stannite Cu2ZnGeS4 (I-42m) / BEEF-vdW / formation energy per atom: -0.5 eV per atom
AuRb2Br (R-3m, No. 166) / DFT (PBEsol) / formation energy per atom: -0.9 eV per atom